Computed values

Within rev-vdW-DF2, Ti7P4 in C2/m (remark: not checked against measurements) is found to have a ΔEf (from solid Ti and black phosphorus) of -1.17 eV atom⁻¹.